anatase TiO2 with 1 Sr for Ti and 2 Ta for Ti in 16 formula units, lowest arrangement found, stress-free, space group C2, the ideal anatase cell's axes a ≤ b | LDA (remark: the same calculation in r2SCAN+rVV10 missed its lab check) | soft-mode frequency along the a axis: 233 cm-1 | soft-mode wavenumber along b: 233 cm-1 | soft-mode frequency along the c axis: 239 cm-1 | ratio of the soft-mode dielectric strength to the ionic permittivity along a: 0.19 | soft-mode share of the b-axis lattice permittivity: 0.19 | relative contribution of the soft mode to the lattice dielectric constant along c: 0.16
anatase TiO$_2$ co-doped with 1 Ca and 2 Ta on Ti sites per 16 formula units, lowest-energy config. found, stress σ = 0, s.g. P1, ideal anatase axes a ≤ b | r2SCAN+rVV10 (remark: this method missed its lab check; the cell is polar, so this may be a frozen ferroelectric's response) | soft-mode frequency along the a axis: 149 cm-1 | soft-mode wavenumber along b: 212 cm-1 | soft-mode frequency along the c axis: 307 cm-1 | ratio of the soft-mode dielectric strength to the ionic permittivity along a: 0.12 | soft-mode share of the b-axis lattice permittivity: 0.16 | relative contribution of the soft mode to the lattice dielectric constant along c: 0.19
NdAlO$_3$ in its perovskite form, orthorhombic Pnma, fully relaxed, pseudocubic setting with a ≤ b ≤ c | PBEsol (remark: the same calculation in r2SCAN+rVV10 missed its lab check; functionals give different space groups) | soft-mode frequency along the a axis: 194 cm-1 | soft-mode wavenumber along b: 168 cm-1 | soft-mode frequency along the c axis: 168 cm-1 | ratio of the soft-mode dielectric strength to the ionic permittivity along a: 0.70 | soft-mode share of the b-axis lattice permittivity: 0.46 | relative contribution of the soft mode to the lattice dielectric constant along c: 0.46
rutile TiO$_2$ supercell (8 formula units) containing 1 oxygen vacancy and 1 Pb substituting for Ti, most stable configuration found, cell and ions fully relaxed, Cm symmetry, ideal rutile axes (a ≤ b) | r2SCAN+rVV10 (remark: this method missed its lab check; the rutile cell is partly reconstructed; the cell is polar, so this may be a frozen ferroelectric's response; undoped rutile TiO2 comes out much too soft) | soft-mode frequency along the a axis: 130 cm-1 | soft-mode wavenumber along b: 130 cm-1 | soft-mode frequency along the c axis: 159 cm-1 | ratio of the soft-mode dielectric strength to the ionic permittivity along a: 0.15 | soft-mode share of the b-axis lattice permittivity: 0.15 | relative contribution of the soft mode to the lattice dielectric constant along c: 0.50
8-formula-unit anatase TiO$_2$ cell containing 2 Al_Ti and 1 oxygen vacancy (V_O), lowest arrangement found, (001) film at +2% biaxial strain, space group P-1, the ideal anatase cell's axes a ≤ b | PBEsol (remark: the same calculation in r2SCAN+rVV10 missed its lab check; r2SCAN+rVV10 missed a lab check of how strain shifts anatase's soft mode) | soft-mode frequency along the a axis: 350 cm-1 | soft-mode wavenumber along b: 66 cm-1 | soft-mode frequency along the c axis: 395 cm-1 | ratio of the soft-mode dielectric strength to the ionic permittivity along a: 0.17 | soft-mode share of the b-axis lattice permittivity: 0.12 | relative contribution of the soft mode to the lattice dielectric constant along c: 0.12
B1-MgO/B1-BeO (110) superlattice, 5 and 1 cation planes in turn, stress-free, space group Pm, pseudocubic axes a ≤ b | LDA (remark: the same calculation in r2SCAN+rVV10 missed its lab check) | soft-mode frequency along the a axis: 392 cm-1 | soft-mode wavenumber along b: 392 cm-1 | soft-mode frequency along the c axis: 375 cm-1 | ratio of the soft-mode dielectric strength to the ionic permittivity along a: 0.13 | soft-mode share of the b-axis lattice permittivity: 0.13 | relative contribution of the soft mode to the lattice dielectric constant along c: 0.37
SrHfO$_3$ in its perovskite form, P21/c film in (111) orientation, strained -2% along both in-plane directions, a ≤ b ≤ c in the pseudocubic basis | r2SCAN+rVV10 (remark: this method missed its lab check; r2SCAN+rVV10 missed a lab check of how strain shifts anatase's soft mode) | soft-mode frequency along the a axis: 134 cm-1 | soft-mode wavenumber along b: 218 cm-1 | soft-mode frequency along the c axis: 218 cm-1 | ratio of the soft-mode dielectric strength to the ionic permittivity along a: 0.10 | soft-mode share of the b-axis lattice permittivity: 0.18 | relative contribution of the soft mode to the lattice dielectric constant along c: 0.18
perovskite SrTiO3 with 1 Mg for Ti and 2 Nb for Ti in 8 formula units, lowest arrangement found, stress-free, space group P1, pseudocubic axes a ≤ b ≤ c | LDA (remark: the same calculation in r2SCAN+rVV10 missed its lab check; the cell is polar, so this may be a frozen ferroelectric's response; omits the quantum motion that keeps real SrTiO3 non-polar) | soft-mode frequency along the a axis: 70 cm-1 | soft-mode wavenumber along b: 70 cm-1 | soft-mode frequency along the c axis: 137 cm-1 | ratio of the soft-mode dielectric strength to the ionic permittivity along a: 0.25 | soft-mode share of the b-axis lattice permittivity: 0.59 | relative contribution of the soft mode to the lattice dielectric constant along c: 0.30